Si replacing Sn (SiSn) in kesterite CZTS (1/5 substitution) was studied in DD-r2SCANH, where its calculated largest gap near EF equals 1.394 eV and its calculated gap between the highest occupied and lowest unoccupied levels equals 1.394 eV.
Bi1 Br2 Ca8 Sb1 Te4 [C222, no. 21] was studied in BLYP+D3(BJ) (remark: doubtful: it includes the strain energy of another functional's geometry), where its formation enthalpy equals -1.81 eV per atom.
Within r2SCAN, Al1 Li1 Mo1 Os1 [F4̄3m, no. 216] is found to have an electronic density of states near the Fermi level (within about 0.4 eV) of 0.179 states/eV per atom.
cinnabar (mercury sulfide) was studied in HSE06+D3(BJ), where its calculated largest gap near EF equals 2.295 eV and its calculated gap between the highest occupied and lowest unoccupied levels equals 2.295 eV. As measured, it has a band gap of 2.0 eV (hexagonal, 300 K).
Fe5 Mn1 Ni3 Pd1 [P4mm, no. 99] was studied in WC (remark: doubtful: it includes the strain energy of another functional's geometry), where its formation enthalpy equals 0.05 eV per atom.
A (110) film of Co2Pt2NiAl (about 8 Å thick, with Cu for the outermost Al) was studied in HSE06, where its electronic density of states near the Fermi level (within about 0.2 eV) equals 0.300 states/eV per atom, its spin polarization P close to the Fermi level equals -21.76 % and its highest spin magnetic moment among all atomic sites equals 2.538 μ_B.
Within PBEsol, Mn3 Ta1 Ti2 (110) [P4/mmm, no. 123] (6.3 Å slab) is found to have an electronic density of states near the Fermi level (within about 0.2 eV) of 1.080 states/eV per atom, a spin polarization P close to the Fermi level of -38.63 % and a highest spin magnetic moment among all atomic sites of 2.099 μ_B.
Within PBEsol, a neutral Sr interstitial in SrAg9Zn3 [P-1] (26-atom cell) is found to have an electronic density of states near the Fermi level (within about 0.4 eV) of 0.329 states/eV per atom.
Cs1 I2 K1 O6 [Pm, no. 6] was studied in SevenNet-0 (machine-learned potential), where its frequency of the highest optical mode at Γ in the computed cell equals 779.9 1/cm.
Ge1 Mo2 Si7 W2 [Cm, no. 8] was studied in LDA, where its electronic density of states near the Fermi level (within about 0.4 eV) equals 0.145 states/eV per atom.
Within r2SCAN, Cu1 La1 Se3 Sr1 (010) [P2₁/m, no. 11] (6.2 Å slab) is found to have an E_vac − E_CBM of 2.99 eV.
The neutral Ge vacancy (VGe) in C3 Ge1 Si3 Sn1 [Pm, no. 6] (relative to the pure elements, supercell of 32 atoms) was studied in SevenNet-l3i5 (machine-learned potential), where its defect formation enthalpy ΔHf equals 1.19 eV.